Computed values

Compound & Theory & Remark & Transition-state energy relative to the separately adsorbed reactants [eV] \\
\hline
C2H5* + O* → C2H4* + OH* step on the (10-11) surface of Ru & rev-vdW-DF2 & this method missed its lab check; a lower path, on which other bonds change too, may exist & 1.17 \\
the reaction Mo(N(CH3)2)4* + H* → Mo(N(CH3)2)3* + HN(CH3)2* on Mo(321) & r²SCAN+rVV10//rev-vdW-DF2 & the same calculation in rev-vdW-DF2 missed its lab check; the barrier may be far too high, as the path may not begin at the reactant's lowest pose; only an estimate, as no saddle converged; further bonds break past the saddle & 0.90 \\